Compound, Space group, Method, Result
RbCuO(110) slab, I4/mmm, r²SCAN, χ (semilocal DFT) 0.96 eV; ionization energy (IE) calculated with a semilocal XC functional 2.45 eV
Ti5Mn7, P-3m1, r²SCAN, K_0 63 GPa